| Formula | System | Theory | Remark | Shortest hydrogen bond (O-H···O, from the surface's H to the acceptor) [Å] | Largest change in Co-C bond length on adsorption [Å] | Largest change in C-C bond length on adsorption [Å] |
|---|---|---|---|---|---|---|
| CoCp(CO)2 adsorbed on amorphous SiO2 with 4.1 OH per nm² | undissociated, 0.69 molecules/nm² | r2SCAN+rVV10 | one small patch, and a learned potential made the glass; the surface is metastable, as it has a lower form | 2.02 | 0.052 | 0.036 |